When the Y-decorated O vacancy (2 adjacent Hf replaced with 2 Y) in the vicinity of the a-HfO₂-on-a-In₂O₃ interface (0.0 Å into the amorphous HfO2 from interface 1) is calculated with HISS (remark: one site in one model; a lower structure may be missing; a hybrid's energy for a metal is a doubtful reference; not checked against measurements), the passivation reaction energy (negative if exothermic) exchanging atoms with hcp Y and hcp Hf (Fermi level at mid-gap of amorphous In2O3) is 3.77 eV.